DFT results

When wurtzite Zn0.67Mg0.33O with Sc on 8.33% of the cation sites and compensating vacancies on 4.17% of the cation sites (stress-free, one quasi-random Zn26Mg16Sc4O48 cell) is calculated with DFT-r2SCAN (remark: not checked against measurements), the a-axis length is 3.301 angstrom and the unit-cell dimension along the c axis is 5.019 angstrom.
When perovskite KTaO3 with 1 Nb for Ta in 8 formula units (stress-free, space group R3m, pseudocubic axes a ≤ b ≤ c) is calculated with r²SCAN+rVV10 (remark: not checked against measurements), the unit-cell dimension a is 3.984 angstrom, the lattice constant b is 3.984 angstrom, the length of lattice vector c is 3.984 angstrom, the V_cell/Z is 63.21 Å3 and the mean interoctahedral B–X–B bond angle is 178.6 degrees.
When the 8-formula-unit perovskite SrZrO₃ cell containing 1 Mg and 2 Ta in place of Zr atoms (lowest arrangement found, stress-free, space group P-1, pseudocubic axes a ≤ b ≤ c) is calculated with DFT (LDA) (remark: not checked against measurements), the unit-cell dimension a is 4.012 angstrom, the lattice constant b is 4.015 angstrom, the length of lattice vector c is 4.024 angstrom, the V_cell/Z is 64.82 Å3, the mean interoctahedral B–X–B bond angle is 156.8 degrees and the maximum deviation of the cell angles from 90° is 0.3 degrees.
When rock-salt MgO with 1 Cd for Mg in 16 formula units (stress-free, space group Im-3m, pseudocubic axes a ≤ b ≤ c) is calculated with DFT-PBEsol (remark: not checked against measurements), the unit-cell dimension a is 4.251 angstrom, the lattice constant b is 4.251 angstrom, the length of lattice vector c is 4.251 angstrom and the V_cell/Z is 19.20 Å3.